First-principles data

DFT-r2SCAN gives C7Sc6Zr2 (Fm-3m) a calculated density of 4.27 g/cm³, an energy above the convex hull of competing phases of 107 meV/atom, a cohesive energy (E_coh) of 6.54 eV per atom and a total density of states (TDOS) at E_F of 0.30 per eV per atom.